DFT results

S guest atoms at the symmetric (10-12)[1-210] tilt boundary of hcp Ru, substituting for Ru, 2.92 solute atoms per nm² / r2SCAN + Landauer transport (remark: this method missed its lab check on pure metals' clean boundaries; may not be converged) / segregation-induced change in GB specific resistance: 0.080 fΩ m² / area-specific resistance: 0.625 fΩ m² / average electron reflection coefficient: 52.1 % / area-normalised Landauer conductance, G/A: 0.8337 ×10¹⁵ S/m²
Σ75 52.2° asymmetric (3 -4 0)/(2 -11 10) GB in fcc Cu with segregated Cl, lowest arrangement found, 2.09 solute atoms per nm² / LAK + Landauer transport (remark: the same calculation in r2SCAN missed its lab check on pure metals' clean boundaries; the solute changed the boundary's structure) / segregation-induced change in GB specific resistance: 0.24 fΩ m² / area-specific resistance: 0.441 fΩ m² / average electron reflection coefficient: 34.0 % / area-normalised Landauer conductance, G/A: 0.7699 ×10¹⁵ S/m²